DFT results

Q: What does r²SCAN+U give for 2H-barium manganite (space group #194)?
A: The electron density of states mass is 1.6 m_e, the effective density of conduction states at 300 K is 5e+19 per cm³, the distance to the next conduction band of its spin is 0.11 eV, the hole mass is 3.4 m_e, the hole density of states mass is 3.5 m_e and the effective density of valence states at 300 K is 1.6e+20 per cm³.

Task: estimate the r²SCAN+rVV10 result for TlRbBr2 (space group #123).
Answer: electron effective mass 0.27 electron masses

Q: What does r²SCAN give for NiMgCa3 (space group #12)?
A: The formation energy is -0.04 eV per atom.

Task: estimate the r²SCAN result for Ga3Pt4HfCa2 (space group #115).
Answer: colour CIELAB (L*) 78, colour CIELAB (a*) 2, colour CIELAB (b*) 5 and colour CIELAB (C*) 6

Q: What does r²SCAN give for Sn2Ir2Ba2N (space group #12)?
A: The unscreened plasma energy of free electrons is 3.74 eV, the least unscreened plasma energy over polarisations is 2.18 eV, the lowest plasmon is 10.72 eV, the sunlight absorbed by an opaque piece is 53 %, the daylight through a 10 nm film is 40 % and the width of hyperbolic range is 0.00 eV.

Q: What does r²SCAN give for Ga3V2Zr3 (space group #193) (remark: metallic, and in good metals electrons carry most of the heat)?
A: The bulk over shear modulus is 1.62, the longitudinal sound speed is 5.54 km/s, the transverse sound speed is 3.22 km/s, the mean sound speed is 3.58 km/s, the Debye temperature is 407 K and the minimum lattice thermal conductivity is 0.98 W/(m K).

Task: estimate the r²SCAN result for Nb2ZnSr6O12 (space group #12).
Answer: mean Bader charge (Sr) 1.60 e, mean Bader charge (Zn) 1.36 e, mean Bader charge (Nb) 2.82 e and mean Bader charge (O) -1.38 e

Task: estimate the r²SCAN+rVV10 result for PdTh6Sb2 (space group #189).
Answer: plasma frequency 3.21 eV, rms Fermi velocity 3.46 ×10⁵ m/s, resistivity times mean free path 18.3 ×10⁻¹⁶ Ω m², lowest plasma frequency 2.32 eV, highest plasma frequency 4.48 eV and resistivity times mean free path along best axis 10.3 ×10⁻¹⁶ Ω m²